DFT results

When rhombohedral Ca2SnBr6 (R-3m) is calculated with r2SCAN+rVV10, the bulk modulus is 16 GPa.
We ran DFT (LDA) on hexagonal TlScHf2N2 (P63/mmc) and found that its bulk modulus is 179 GPa.
We ran r2SCAN+rVV10 on rhombohedral NaInO2 (R-3m) and found that its bulk modulus is 109 GPa.
When Ba6Mg2Bi (P-62m) is calculated with r2SCAN+rVV10, the bulk modulus is 14 GPa.
We ran DFT-r2SCAN on tetragonal Y2Ru2In (P4/mbm) and found that its bulk modulus is 103 GPa.
When BaTi8NbGa26AlO5 (I4mm) is calculated with DFT-r2SCAN, the bulk modulus is 121 GPa.
We ran DFT-r2SCAN on monoclinic Zr3Ti6SbO20 (P2) and found that its bulk modulus is 185 GPa.
When tetragonal Ti2Si (I4/mcm) is calculated with DFT-r2SCAN, the bulk modulus is 149 GPa.
When monoclinic LiSr3AlAs2Se2 (P2/m) is calculated with DFT-r2SCAN, the bulk modulus is 48 GPa.
Experimentally, Mg(OH)2 (P-3m1) has a bulk modulus of 41.5 GPa (brucite, 298 K). We ran DFT-r2SCAN on brucite Mg(OH)2 (P-3m1) and found that its bulk modulus is 54 GPa.
We ran DFT-r2SCAN on hexagonal La3Th2Ge3 (P63/mcm) and found that its bulk modulus is 62 GPa.
We ran DFT-r2SCAN on orthorhombic ZnBeO2 (Pna21) and found that its bulk modulus is 183 GPa.